Computed values

Formula  Space group  Case  Method  Seebeck coefficient at 900 K (doping 1e+18 per cm³) [μV/K]  Seebeck coefficient at 900 K (doping 1e+19 per cm³) [μV/K]  Seebeck coefficient at 900 K (doping 1e+20 per cm³) [μV/K]
ZnBaS2  Pnma, no. 62  n-type carriers  HSE06+SOC  -547  -350  -170